Calculated properties

Task: estimate the PBEsol ΔSCF on r2SCAN geometries result for an added Al atom (bonded to 5 O at 1.77 to 2.02 Å; 3.3 Å into the monoclinic HfO2(010) from the electrode's outer plane) at Al on Hf's site (3.3 Å into the monoclinic HfO2(010) from the electrode's outer plane) in a stack of m-phase HfO2(010) film between TiN(001) contacts (remark: atoms' shifts narrowly missed their lab check; one small model of the interface; the stack has a lower, rebuilt form; the oxide's binding energies are probably too high).
Answer: Fermi-level-referenced Al 2p binding energy (calibrated with one measured line) 75.10 eV

Q: What does r2SCAN ΔSCF give for an added Al atom (bonded to 5 O at 1.82 to 2.10 Å and 1 N at 2.32 Å; 2.4 Å into the monoclinic ZrO2(010) from the electrode's outer plane) at Al on Zr's site (2.4 Å into the monoclinic ZrO2(010) from the electrode's outer plane) in a stack of m-phase ZrO2(010) film between TiN(001) contacts (remark: atoms' shifts narrowly missed their lab check; one small model of the interface; the stack has a lower, rebuilt form; includes a wider rearrangement of the stack; the stack's own moments are left out; the oxide's binding energies are probably too high)?
A: The Fermi-level-referenced Al 2p binding energy (calibrated with one measured line) is 75.01 eV.

Q: What does LAK ΔSCF on r2SCAN geometries give for an Al atom (bonded to 5 O at 1.80 to 1.99 Å; 5.0 Å into the amorphous Al2O3 from the electrode's outer plane) in a stack of metal-insulator-metal structure with Mo(110) electrodes and an amorphous Al2O3 dielectric (remark: atoms' shifts narrowly missed their lab check; one small model of the interface; the stack has a lower, rebuilt form; the oxide's binding energies are probably too high)?
A: The Fermi-level-referenced Al 2p binding energy (calibrated with one measured line) is 75.52 eV.

Task: estimate the PBEsol ΔSCF on HSE06 geometries result for an added Al atom (bonded to 3 N at 1.84 to 1.91 Å; 2.1 Å into the amorphous Si3N4 from the interface) at a Si dangling bond (backed by three N) with Al in place of the Si (charge -1; spin moment 1 μB; 2.1 Å into the amorphous Si3N4 from the interface) in a stack of SiO2 on Si3N4 (remark: atoms' shifts narrowly missed their lab check; one small model of the interface; the mean of any spin-split line).
Answer: Al 2p BE vs. amorphous Si3N4 VBM (calibrated to one measured line) 72.03 eV